Computed values

Gd on Al's site in luzonite Ga3AlAs4 (P-43m) (an ordered alloy) was studied in r2SCAN, where its Bader charge of the Gd atom (defect charge 0) equals 1.66 e.